First-principles data

| crystal | space group | theory | MCIA on α-Al₂O₃(0001) (mismatch ≤ 2%) [Å²] | misfit strain for the best simple match to sapphire(0001) [%] |
|---|---|---|---|---|
| Ni2GaO2(BO3) | Pbam, no. 55 | r²SCAN+U | 137 | 16.6 |